Calculated properties

According to DFT (r2SCAN), ZrPd8 [I4/mmm] has a theoretical density of 11.27 g/cm³, a decomposition energy (negative if stable) of -20 meV per atom, a cohesive energy (E_coh) of 4.71 eV/atom and a density of states at the Fermi level of 0.83 per eV per atom.
At the DFT (r2SCAN) level, TiTaSi (titanium tantalum silicide) [Fmmm] shows a theoretical density of 9.04 g/cm³, a decomposition energy (negative if stable) of -11 meV per atom, a cohesive energy (E_coh) of 6.46 eV/atom and a density of states at the Fermi level of 0.59 per eV per atom.
According to DFT (r2SCAN), ordered TiSn0.125Si0.875 [P-1] has a theoretical density of 4.70 g/cm³, a decomposition energy (negative if stable) of 82 meV per atom, a cohesive energy (E_coh) of 5.27 eV/atom and a density of states at the Fermi level of 0.26 per eV per atom.
According to r2SCAN+rVV10, LaSbS [P4/nmm] (nonmagnetic calculation) has a theoretical density of 6.17 g/cm³, a cohesive energy (E_coh) of 5.21 eV/atom and a density of states at the Fermi level of 0.089 per eV per atom.
According to DFT (r2SCAN), Dy2MgSi2 (dysprosium magnesium silicide) [P4/mbm] has a theoretical density of 6.25 g/cm³, a decomposition energy (negative if stable) of -53 meV per atom and a density of states at the Fermi level of 0.29 per eV per atom.
At the r2SCAN+rVV10 level, KSbTe2 [R-3m] shows a theoretical density of 4.93 g/cm³, a decomposition energy (negative if stable) of -12 meV per atom and a cohesive energy (E_coh) of 2.79 eV/atom.
According to r2SCAN+rVV10, HfTiCN [R3m] has a theoretical density of 9.61 g/cm³, a decomposition energy (negative if stable) of 53 meV per atom, a cohesive energy (E_coh) of 7.58 eV/atom and a density of states at the Fermi level of 0.30 per eV per atom.
According to r2SCAN+rVV10, BS2 [P21/c] has a theoretical density of 2.04 g/cm³, a decomposition energy (negative if stable) of -49 meV per atom and a cohesive energy (E_coh) of 4.58 eV/atom. Measurements on BS2 (phase not stated) find a density of 1.96 g/cm³.
According to r2SCAN+rVV10, Bi3Te2Se [P-3m1] has a theoretical density of 7.98 g/cm³, a decomposition energy (negative if stable) of 1 meV per atom, a cohesive energy (E_coh) of 2.84 eV/atom and a density of states at the Fermi level of 0.04 per eV per atom.
According to DFT (r2SCAN), AlB2-type scandium diboride [P6/mmm] has a theoretical density of 3.67 g/cm³, a decomposition energy (negative if stable) of -463 meV per atom, a cohesive energy (E_coh) of 6.37 eV/atom and a density of states at the Fermi level of 0.28 per eV per atom. In experiments on it, the density is 3.67 g/cm³ (AlB2 type, 298 K).
At the DFT (r2SCAN) level, the Cr-Cu compound CrCu63 [Fm-3m] (nonmagnetic calculation) shows a theoretical density of 9.18 g/cm³, a cohesive energy (E_coh) of 3.85 eV/atom and a density of states at the Fermi level of 0.406 per eV per atom.
At the rev-vdW-DF2 level, α-tantalum hemicarbide [P-3m1] shows a theoretical density of 15.01 g/cm³, a decomposition energy (negative if stable) of -85 meV per atom and a density of states at the Fermi level of 0.22 per eV per atom. Experimentally, Ta2C (P-3m1) has a density of 15.1 g/cm³ (298 K).
At the DFT (r2SCAN) level, the Ca-Pt-Pb compound Ca2Pt2Pb [C2/c] shows a theoretical density of 9.72 g/cm³, a decomposition energy (negative if stable) of -20 meV per atom, a cohesive energy (E_coh) of 4.57 eV/atom and a density of states at the Fermi level of 0.54 per eV per atom.
According to r2SCAN+rVV10, Sc7Ru2Te2 [Imm2] has a theoretical density of 5.36 g/cm³, a decomposition energy (negative if stable) of 23 meV per atom, a cohesive energy (E_coh) of 5.11 eV/atom and a density of states at the Fermi level of 0.56 per eV per atom.
At the r2SCAN+rVV10 level, the K-Pt-Sn compound K2Pt2Sn [Immm] shows a theoretical density of 7.46 g/cm³, a decomposition energy (negative if stable) of 49 meV per atom, a cohesive energy (E_coh) of 3.83 eV/atom and a density of states at the Fermi level of 0.49 per eV per atom.
According to r2SCAN+rVV10, the Pd-Pt-Al compound Pd3Pt4Al [I4/mmm] has a theoretical density of 15.94 g/cm³, a decomposition energy (negative if stable) of 3 meV per atom, a cohesive energy (E_coh) of 5.57 eV/atom and a density of states at the Fermi level of 1.08 per eV per atom.
According to DFT (r2SCAN), LaMnO(AsO4) [P-1] has a theoretical density of 4.81 g/cm³, a decomposition energy (negative if stable) of 142 meV per atom and a cohesive energy (E_coh) of 5.35 eV/atom.
According to r2SCAN+U, Sr2CoGe2O7 [P-421m] has a theoretical density of 4.57 g/cm³ and a decomposition energy (negative if stable) of -13 meV per atom.
According to DFT (r2SCAN), Ca2ScSbO6 [P21/c] has a theoretical density of 4.68 g/cm³, a decomposition energy (negative if stable) of -54 meV per atom and a cohesive energy (E_coh) of 5.73 eV/atom.
At the DFT (r2SCAN) level, CaPdF6 (calcium palladium fluoride) [R-3] shows a theoretical density of 3.82 g/cm³, a decomposition energy (negative if stable) of -84 meV per atom and a cohesive energy (E_coh) of 3.94 eV/atom. As measured, CaPdF6 (R-3) has a density of 3.8 g/cm³ (LiSbF6 type, direct density measurement).
According to r2SCAN+rVV10, Y3GaO6 (yttrium gallium oxide) [Cmc21] has a theoretical density of 5.45 g/cm³, a decomposition energy (negative if stable) of 0 meV per atom and a cohesive energy (E_coh) of 6.80 eV/atom.
According to r2SCAN+rVV10, BaInSb (barium indium antimonide) [P3m1] has a theoretical density of 5.79 g/cm³, a decomposition energy (negative if stable) of 65 meV per atom and a cohesive energy (E_coh) of 3.41 eV/atom.
According to DFT (r2SCAN), Cu2SiSeS2 [Cmc21] has a theoretical density of 4.46 g/cm³, a decomposition energy (negative if stable) of 11 meV per atom and a cohesive energy (E_coh) of 3.97 eV/atom.
According to DFT (r2SCAN), Gd7Ni8SbO16 [P-1] has a theoretical density of 6.34 g/cm³, a decomposition energy (negative if stable) of 312 meV per atom and a cohesive energy (E_coh) of 5.70 eV/atom.